H interstitial near the interface of SiO₂ and Si₀.₇₅Ge₀.₂₅(001) strained to Si, d = 0.4 Å from interface 1 into a-SiO₂, bonding: 1 Si (q = +1), 1 Si (q = -1); DFT-HSE06 (remark: one site in one model; shallow levels aren't counted; includes a wider rearrangement of the stack); stable charge state at the VBM of Si₀.₇₅Ge₀.₂₅: 1 e; stable charge state for the Fermi level at the Si₀.₇₅Ge₀.₂₅ conduction band minimum: -1 e
near-interface Si dangling bond (Ge, O and Si back bonds) with extra S in HfO₂/SiO₂/Si₀.₇₅Ge₀.₂₅(001) (Si₀.₇₅Ge₀.₂₅ strained to Si), interface 1 (upper (001) face of Si₀.₇₅Ge₀.₂₅ under SiO₂), 0.6 Å into Si₀.₇₅Ge₀.₂₅; TASK (remark: one site in one model; shallow levels aren't counted; a lower structure may be missing; the passivant also bonds to other atoms; the defect moves or rebonds away from this site); stable charge state at the VBM of Si₀.₇₅Ge₀.₂₅: 1 e; stable charge state for the Fermi level at the Si₀.₇₅Ge₀.₂₅ conduction band minimum: -1 e